First-principles data

| Crystal | Space group | System | Method | Result | experiment |
|---|---|---|---|---|---|
| CsKNa2Te2 | P-3m1 | (10-10) surface, 13.9 Å film | mBEEF | ionization energy 4.36 eV | - |
| orthorhombic Ca2SnO4 (dicalcium stannate) | Pbam, No. 55 | - | WC | computed widest gap near the Fermi level 2.849 eV; computed gap between filled and empty levels 2.849 eV | band gap 5.05 eV |